DFT results

PBEsol gives the point defect Cd<sub>Al</sub> in Pt<sub>2</sub>Al (space group Pnma) (1-in-8 replacement) a D(E) averaged from about 0.4 eV below to about 0.4 eV above E<sub>F</sub> of 0.389 states/eV per atom.
optPBE-vdW gives Ag substituting for Cu (4-fold site) in Y2Cu3GaGe4 (space group C222) (1 in 9) a D(E) averaged from about 0.4 eV below to about 0.4 eV above E<sub>F</sub> of 0.246 states/eV per atom.
PBEsol gives Ti2Te (space group C2/m) a D(E) averaged from about 0.4 eV below to about 0.4 eV above E<sub>F</sub> of 0.990 states/eV per atom.
PBEsol gives Ca<sub>2</sub>Ir<sub>4</sub>Ga<sub>3</sub>Al (space group P-4m2) a D(E) averaged from about 0.4 eV below to about 0.4 eV above E<sub>F</sub> of 0.408 states/eV per atom.
r2SCAN+SOC predicts that the point defect Si<sub>C</sub> (next to 6 V) in Ta<sub>2</sub>Nb<sub>2</sub>V<sub>3</sub>C<sub>7</sub> (space group R-3m) (14.3% Si doping) has a D(E) averaged from about 0.4 eV below to about 0.4 eV above E<sub>F</sub> of 0.551 states/eV per atom.
r2SCAN predicts that Sc2Zn3In3 (space group Pmmm) has a D(E) averaged from about 0.4 eV below to about 0.4 eV above E<sub>F</sub> of 0.448 states/eV per atom.
LDA+U predicts that iron(III) oxide (space group R-3c) has a D(E) averaged from about 0.4 eV below to about 0.4 eV above E<sub>F</sub> of 0.211 states/eV per atom, a spin polarization around the Fermi energy of -2.56 % and a maximum spin magnetic moment on a single atom of 4.184 Bohr magnetons. When Fe2O3 (R-3c) is measured, the ordered moment is 4.9 μB (hematite, for Fe, bulk).
LDA predicts that scandium monotelluride (space group P6<sub>3</sub>/mmc) has a D(E) averaged from about 0.4 eV below to about 0.4 eV above E<sub>F</sub> of 0.591 states/eV per atom.
r2SCAN+SOC predicts that BaSrAg<sub>6</sub>In (space group P3m1) has a D(E) averaged from about 0.4 eV below to about 0.4 eV above E<sub>F</sub> of 0.396 states/eV per atom.
BEEF-vdW predicts that Mn<sub>2</sub>PtAl<sub>3</sub> (space group P4/mmm) has a D(E) averaged from about 0.4 eV below to about 0.4 eV above E<sub>F</sub> of 0.666 states/eV per atom, a spin polarization around the Fermi energy of -59.26 % and a maximum spin magnetic moment on a single atom of 1.532 Bohr magnetons.
rev-vdW-DF2 predicts that the neutral point defect V<sub>Sn</sub> in WSn<sub>3</sub>S<sub>4</sub>Se<sub>4</sub> (space group R3m) (48 atoms/cell) has a D(E) averaged from about 0.4 eV below to about 0.4 eV above E<sub>F</sub> of 0.350 states/eV per atom.
HISS gives Mn substituting for Mo in Mo3Al2C (space group P4132) (1 in 12) (remark: doubtful: the cell isn't fully relaxed) a D(E) averaged from about 0.4 eV below to about 0.4 eV above E<sub>F</sub> of 0.347 states/eV per atom, a spin polarization around the Fermi energy of 4.42 %, a total magnetization of the cell of 4.404 Bohr magnetons and a maximum spin magnetic moment on a single atom of 3.808 Bohr magnetons.
SCAN+rVV10 predicts that the neutral point defect V<sub>Zn</sub> (site 1 of 2) in Zn<sub>3</sub>GeSb<sub>4</sub> (space group I-42m) (32 atoms/cell) has a D(E) averaged from about 0.4 eV below to about 0.4 eV above E<sub>F</sub> of 0.450 states/eV per atom.
vdW-DF-C09 gives 1T-titanium diselenide a D(E) averaged from about 0.4 eV below to about 0.4 eV above E<sub>F</sub> of 0.339 states/eV per atom.
r2SCAN predicts that Tl<sub>8</sub>Ga (space group C2/m) has a D(E) averaged from about 0.4 eV below to about 0.4 eV above E<sub>F</sub> of 0.465 states/eV per atom.
PBEsol gives the neutral point defect Cu<sub>Mg</sub> in MgLa<sub>2</sub>Cu<sub>2</sub> (space group P4/mbm) (30 atoms/cell) a D(E) averaged from about 0.4 eV below to about 0.4 eV above E<sub>F</sub> of 0.903 states/eV per atom.
r2SCAN-L gives Sn substituting for Pd in B2 PdAl (space group Pm-3m) (1 in 16) a D(E) averaged from about 0.4 eV below to about 0.4 eV above E<sub>F</sub> of 0.289 states/eV per atom.
PBEsol gives the point defect Hg<sub>Ag</sub> in MgSc<sub>4</sub>AgZn<sub>2</sub> (space group R-3m) (25% Hg doping) a D(E) averaged from about 0.4 eV below to about 0.4 eV above E<sub>F</sub> of 0.922 states/eV per atom.
PBEsol predicts that V<sub>2</sub>Ru<sub>3</sub> (space group I4/mmm) has a D(E) averaged from about 0.4 eV below to about 0.4 eV above E<sub>F</sub> of 0.924 states/eV per atom.
LDA predicts that the neutral point defect V<sub>Y</sub> (15-fold site) in Y<sub>5</sub>AgZn<sub>2</sub> (space group Fmmm) (32 atoms/cell) has a D(E) averaged from about 0.4 eV below to about 0.4 eV above E<sub>F</sub> of 1.241 states/eV per atom.
PBEsol predicts that the neutral point defect V<sub>Sc</sub> in Sc<sub>2</sub>Co<sub>6</sub>B (space group Fm-3m) (36 atoms/cell) has a D(E) averaged from about 0.4 eV below to about 0.4 eV above E<sub>F</sub> of 1.118 states/eV per atom, a spin polarization around the Fermi energy of -55.49 %, a total magnetization of the cell of 20.93 Bohr magnetons and a maximum spin magnetic moment on a single atom of 1.126 Bohr magnetons.
PBEsol predicts that ZrNb<sub>3</sub>CN<sub>3</sub> (space group P3m1) has a D(E) averaged from about 0.4 eV below to about 0.4 eV above E<sub>F</sub> of 0.374 states/eV per atom.
r2SCAN+SOC gives the point defect Al<sub>Ge</sub> in Zr<sub>5</sub>SnGe<sub>2</sub> (space group Fmmm) (1-in-8 replacement) a D(E) averaged from about 0.4 eV below to about 0.4 eV above E<sub>F</sub> of 0.908 states/eV per atom.
N12 gives a neutral O interstitial in La4RhPd (space group P4/mcc) (24-atom cell) (remark: doubtful: the average over energy may be far from the value at the Fermi level itself, and can even change the other way) a D(E) averaged from about 0.4 eV below to about 0.4 eV above E<sub>F</sub> of 1.254 states/eV per atom.
PBEsol gives Sn substituting for Al (site 1 of 4) in CuAl3 (space group R-3m) (1 in 24) a D(E) averaged from about 0.4 eV below to about 0.4 eV above E<sub>F</sub> of 0.390 states/eV per atom.
HSE06 predicts that Sn<sub>3</sub>Ge<sub>5</sub> (space group Pmm2) has a D(E) averaged from about 0.4 eV below to about 0.4 eV above E<sub>F</sub> of 0.037 states/eV per atom.
r2SCAN predicts that the point defect Ru<sub>Ta</sub> in tantalum(IV) sulfide (space group R-3m) (12.5% Ru doping) has a D(E) averaged from about 0.4 eV below to about 0.4 eV above E<sub>F</sub> of 0.349 states/eV per atom.
PBEsol gives Cd substituting for Nb in NbPt2 (space group Immm) (1 in 9) a D(E) averaged from about 0.4 eV below to about 0.4 eV above E<sub>F</sub> of 0.609 states/eV per atom.
HSE06 gives Pt5Ga3 (space group Pbam) a D(E) averaged from about 0.4 eV below to about 0.4 eV above E<sub>F</sub> of 0.232 states/eV per atom.
r2SCAN predicts that SrPd<sub>2</sub>Bi (space group R-3m) (remark: doubtful) has a D(E) averaged from about 0.4 eV below to about 0.4 eV above E<sub>F</sub> of 0.438 states/eV per atom.
BEEF-vdW gives LaGa2 (space group P6/mmm) a D(E) averaged from about 0.4 eV below to about 0.4 eV above E<sub>F</sub> of 0.623 states/eV per atom.
PBEsol gives a neutral Cr-on-Ti antisite in Hf2TiCrN4 (space group I-4m2) (32-atom cell) a D(E) averaged from about 0.4 eV below to about 0.4 eV above E<sub>F</sub> of 0.449 states/eV per atom, a spin polarization around the Fermi energy of 9.16 %, a total magnetization of the cell of 11.22 Bohr magnetons and a maximum spin magnetic moment on a single atom of 2.298 Bohr magnetons.